Within HSE06 ΔSCF on r²SCAN+rVV10 geometries, a surface Hf atom (bonded to 6 O, and to O of the adsorbate; 1.3 Å below the adsorbate-free surface's top heavy atom) beside intact adsorbed H2O2 on bare, unpassivated (-111) surface of the monoclinic polymorph of HfO2 (coverage = 0.76/nm2) (remark: its lab check passed, but had no case like this; at best metastable, as a reacted form is lower; less sure for a transition metal in a compound) is found to have a Hf 4f7/2 relative binding energy (substrate line set to zero) of 0.06 eV.